When Ti2Si5C7 (R3m) is calculated with PBEsol+DMFT, the largest lasting moment of a d shell in the paramagnet is 0.060 μB and the largest instantaneous moment of a d shell is 1.469 μB. We ran PBEsol+DMFT on Ru2Co5 (R-3m) and found that its largest lasting moment of a d shell in the paramagnet is 0.942 μB, its largest instantaneous moment of a d shell is 1.675 μB and its mass enhancement of the quasiparticles is 2.263. We ran PBEsol+DMFT on MnIr8 (I4/mmm) and found that its largest lasting moment of a d shell in the paramagnet is 1.646 μB, its largest instantaneous moment of a d shell is 2.627 μB and its mass enhancement of the quasiparticles is 1.660. When Hf2RuPdP2 (P-4m2) is calculated with PBEsol+DMFT, the largest lasting moment of a d shell in the paramagnet is 0.000 μB and the largest instantaneous moment of a d shell is 1.437 μB.